{"compound": "MnLu2O4", "space_group": "Cccm", "method": "r2SCAN+U", "formation energy per atom [eV per atom]": -3.1}
{"compound": "BeB2O4", "space_group": "Pmn21", "method": "r²SCAN", "formation energy per atom [eV per atom]": -2.6}
{"compound": "AgMoAsS", "space_group": "P-3m1", "method": "r2SCAN+rVV10", "formation energy per atom [eV per atom]": -0.4}
{"compound": "MoZn2O5", "space_group": "Pnnm", "method": "r²SCAN", "formation energy per atom [eV per atom]": -1.8}
{"compound": "CuIn2Ge2N5", "space_group": "P1", "method": "r²SCAN", "formation energy per atom [eV per atom]": -0.1}
{"compound": "Ni2Ba6O9", "space_group": "Pmmm", "method": "r²SCAN", "formation energy per atom [eV per atom]": -2.3}
{"compound": "Co2B6O9ClF2(NO3)", "space_group": "R3", "method": "r2SCAN+U+rVV10", "formation energy per atom [eV per atom]": -2.1}
{"compound": "CoSb2Te5", "space_group": "C2/m", "method": "r2SCAN+rVV10", "formation energy per atom [eV per atom]": 0.0}
{"compound": "Y7B3", "space_group": "Cmcm", "method": "r²SCAN", "formation energy per atom [eV per atom]": -0.2}
{"compound": "Cr2CAs", "space_group": "P63/mmc", "method": "r²SCAN", "formation energy per atom [eV per atom]": -0.1}
{"compound": "OsMn6Tc", "space_group": "P-6m2", "method": "PBEsol", "formation energy per atom [eV per atom]": 0.0}
{"compound": "FeScTaO5", "space_group": "P-1", "method": "r2SCAN+U", "formation energy per atom [eV per atom]": -3.0}
{"compound": "Zn3SiAs4", "space_group": "Pmna", "method": "r2SCAN+rVV10", "formation energy per atom [eV per atom]": -0.2}
{"compound": "Zn5Y4Ca", "space_group": "P4/mmm", "method": "r²SCAN", "formation energy per atom [eV per atom]": -0.4}
{"compound": "VBaO3", "space_group": "R-3m", "method": "r²SCAN", "formation energy per atom [eV per atom]": -3.0}
{"compound": "Co5Mn2Ca", "space_group": "R3m", "method": "r²SCAN", "formation energy per atom [eV per atom]": 0.0}
{"compound": "Fe8NH", "space_group": "P4/mmm", "method": "r²SCAN", "formation energy per atom [eV per atom]": 0.0}
{"compound": "Mo4RhB4", "space_group": "C2/m", "method": "r²SCAN", "formation energy per atom [eV per atom]": -0.5}
{"compound": "ZrY2GeSe6", "space_group": "P2/c", "method": "HSE06+D3", "formation energy per atom [eV per atom]": -1.6}
{"compound": "Sc2TiO5", "space_group": "Cmc21", "method": "r2SCAN+U", "formation energy per atom [eV per atom]": -3.7}
{"compound": "W5Si2", "space_group": "P4/nmm", "method": "r²SCAN", "formation energy per atom [eV per atom]": -0.1}
{"compound": "NiSb2Te5", "space_group": "P-3m1", "method": "r2SCAN+rVV10", "formation energy per atom [eV per atom]": -0.1}
{"compound": "Cu4Pd5Te8", "space_group": "R3m", "system": "no spin", "method": "r2SCAN+rVV10", "formation energy per atom [eV per atom]": -0.2}
{"compound": "rubidium lead trichloride", "space_group": "Cmcm", "method": "r2SCAN+rVV10", "formation energy per atom [eV per atom]": -1.8}